DFT results

| Crystal | System | Functional | Remark | Cation layer 1–2 spacing (surface layer = 1, avg. of both sides) [Å] | Cation layer 2–3 spacing (surface layer = 1, avg. of both sides) [Å] | Cation layer 3–4 spacing (surface layer = 1, avg. of both sides) [Å] | Cation layer 4–5 spacing (surface layer = 1, avg. of both sides) [Å] | Cation layer 5–6 spacing (surface layer = 1, avg. of both sides) [Å] |
|---|---|---|---|---|---|---|---|---|
| free-standing β-Ga2O3 (010) slab (C2/m phase) with 10 cation layers | indexed on a 12.2 × 3.0 × 5.8 Å cell, in-plane lattice relaxed, with areas as cut, bare | r²SCAN+rVV10 | not checked against measurements | 1.755 | 1.483 | 1.563 | 1.512 | 1.545 |